First-principles data

H2Al2TeSeO10 (space group C2) | WC (remark: doubtful: it includes the strain energy of another functional's geometry) | HAlTeO5–HAlSeO5 mixing energy (C2/c endmembers as reference) 4.508 meV per atom